First-principles data

compound & theory & remark & d-band center position of Rh in the first atomic layer, with EF as zero [eV] \\
\hline
Rh(111) under 1.5% of biaxial tension & GGA-PBEsol & - & -1.77 \\
coherently strained 2 ML Rh overlayer on Cu(111) & r²SCAN+rVV10 & the slab's magnetism may be an artefact; the added element's arrangement is assumed & -2.21 \\